Simulation summary

RPBE gives the (211) surface of CaPd3O4 [Pm-3n] (slab: large) an adsorption energy of H by RPBE of -1.12 eV, an adsorption energy of CO by RPBE of -1.31 eV and an adsorption energy of H less that of CO by RPBE of 0.19 eV.
RPBE gives VSbO4 (100) [I4_1md, no. 109] an adsorption energy of H by RPBE of -0.53 eV.